First-principles data

Task: estimate the r2SCAN+rVV10 result for the reaction Si-H + HF → Si-F + H2 of one molecule with one Si-H bond in amorphous SiN:H network in which H makes up 20% of the atoms (Si<sub>44</sub>N<sub>62</sub>H<sub>26</sub> cell) (lowest found in a search over such bonds) (remark: barely checked against measurements; the glass is a bond-switching model; probably about 0.2 eV too low, to judge by coupled cluster on molecules).
Answer: barrier height ΔE‡ relative to the infinitely separated molecule and glass 0.41 eV